First-principles data

When the Au_C defect in carbon (space group Fd-3m) (q = -1, 2 unpaired spins) is calculated with r2SCAN + T-matrix (remark: not checked against measurements; leaves out scattering by the defect's spin or reorientation; rough, as its spin state depends on the k-points), the resonant phonon-scattering frequency is 3.2 THz.
When the Te_C defect in 4H-silicon carbide (space group P63mc) (4H, C(k) site, q = +2) is calculated with PBEsol (partly with r2SCAN force constants) + T-matrix (remark: not checked against measurements; the defect's scattering is probably a little low; a weak resonance can come from the cell's size; from a small supercell, whose images affect the defect strongly), the resonant phonon-scattering frequency is 3.3 THz.